Calculated properties

At the r²SCAN level, an interstitial Si atom (Si$_{\mathrm{i}}$) in strontium orthogermanate (space group No. 33) shows a volume that one added Si atom takes up of 33.7 Å³ and a change of the cell's net moment with one Si atom added of 2 μB.
At the r²SCAN level, an interstitial Si atom (Si$_{\mathrm{i}}$) in InMg$_{2}$N$_{4}$Sb (space group No. 31) shows a volume that one added Si atom takes up of 19.5 Å³ and a change of the cell's net moment with one Si atom added of 0.00 μB.